First-principles data

Within hybrid DFT (HSE06), Pt-site Hf (HfPt) in 1T-PtTe2 (1 out of 9) (remark: doubtful: it includes the strain energy of another functional's geometry) is found to have a substitution energy of -0.03 eV. Within hybrid DFT (HSE06), Ta2NbW5 in I4/mmm is found to have a density of states within about 0.2 eV of the Fermi level of 0.394 states/eV per atom. Within BEEF-vdW, the (10-10) surface of ScPd2Ga in P63/mmc (11.1 Å film) (remark: doubtful: it includes the strain energy of another functional's geometry) is found to have a surface energy of 1.52 J/m². Within rVV10, neutral S on the Pt site (SPt) (site 2 of 3) in Pt3SnS4Se4 in P3m1 (periodic cell with 48 atoms) is found to have a density of states within about 0.4 eV of the Fermi level of 0.181 states/eV per atom. Within WC, Al2SeSTe in Cc is found to have a volume of 26.3 Å³ per atom. Within HSE12, Au-site Cu (CuAu) (site 3 of 3) in SnGa3Au4Ca2 in C222 (1 out of 12) is found to have a density of states within about 0.4 eV of the Fermi level of 0.303 states/eV per atom. Within hybrid DFT (HSE06), Sb-site Ge (GeSb) (site 4 of 4) in Al2Ga5Sb7 in I-4m2 (1 out of 14) (remark: doubtful: the run may have ended in a false, metastable or unconverged electronic or spin state) is found to have a computed widest gap near the Fermi level of 0.904 eV and a computed gap between filled and empty levels of 0.000 eV. Within DFT (r2SCAN), Pd4Mg3Sb in C2/m is found to have a lattice constant a of 7.827 Å, a lattice constant b of 4.521 Å, a lattice constant c of 7.839 Å, a density of 7.878 g/cm³, a mean distance to the nearest neighbour of 2.731 Å and a mean distance from Sb to its 8 nearest neighbours of 2.776 Å. Within HSE06+D3(BJ), Te-site Se (SeTe) in Hf3S5Te in P3m1 (1 out of 4) is found to have a substitution energy of -0.90 eV. VHf3Se6Te2 in Pm was studied in r2SCAN+D3(BJ), where its density of states within about 0.4 eV of the Fermi level equals 0.323 states/eV per atom, its spin polarisation near the Fermi level equals 52.87 % and its largest spin moment on one atom equals 1.657 μB. In-site Pb (PbIn) (site 1 of 3) in Ga3In3As2Sb4 in P3m1 (1 out of 9) was studied in hybrid DFT (HSE06), where its computed gap between filled and empty levels equals 0.000 eV. Within DFT (PBEsol), LaY2In3Se6 in C2/m is found to have a bulk modulus of 41 GPa.